First-principles data

crystal	space group	case	theory	remark	computed band gap [eV]
HfSSe	P-3m1	-	LDA (VWN)	-	0.57
double perovskite ScNaCs2Br6	Fm-3m	-	DD-r2SCANH	-	6.20
PbSnGe2Te6	P312	-1% biaxial strain in the (0001) plane	DFT-HSE06	-	0.00
HfZrSe2Te2	C2/m	-	optB86b-vdW	-	0.00
Pb6SnS3Te4	Cm	-	DFT (LDA)	doubtful: the gap is so narrow that the bands may be crossed or inverted	0.06
Al2Ga2N3P	Cmm2	+1.5% biaxial strain in the (001) plane	TPSSh	doubtful: the step to a band edge, which was taken from another method's bands, may not hold here	0.77
Cu4Zr6TiSc	I4mm	-2.4% biaxial strain in the (001) plane	DFT-HSE06	-	0.00
TiPt2	Cmcm	-	DFT-HSE06	-	0.00